- an extra Nb atom in amorphous Ni50Ta50, relaxed from the largest voids, mean over sites: r2SCAN (remark: a learned potential made the glass) Bader charge of Nb (at the easiest hop's saddle) 0.59 e, Bader volume of Nb (at the easiest hop's saddle) 15.5 Å³, magnetic moment of Nb (at the easiest hop's saddle) 0 μB, distance from Nb to its nearest atom (at the easiest hop's saddle) 2.49 Å
- ScAl in Pm-3m, no. 221, niobium dopant on an aluminum site: r2SCAN Bader charge of Nb -0.99 e, magnetic moment of Nb 0 μB, relaxation volume 6.0 Å³, shortest Nb-Sc distance 2.93 Å, shortest Nb-Al distance 3.25 Å
- one Nb atom on free-standing monolayer 1H-MoS2 with three empty S columns about one ring, where it lands: r2SCAN+rVV10 Bader charge of Nb 0.81 e, Hirshfeld moment of Nb 0.03 μB, net spin moment 1 μB, shortest Nb-Mo distance 2.55 Å, shortest Nb-S distance 2.68 Å
- ruthenium aluminide (RuAl) in Pm-3m, no. 221, niobium dopant on a ruthenium site: r2SCAN Bader charge of Nb 0.81 e, magnetic moment of Nb 0 μB, relaxation volume 7.2 Å³, shortest Nb-Al distance 2.76 Å, shortest Nb-Ru distance 2.82 Å